Computed values

Compound; Symmetry; Case; Functional; Electron affinity [eV]
K4NaAt5(11-20); R-3m; slab thickness = 7.5 Å; r2SCAN+rVV10; 2.00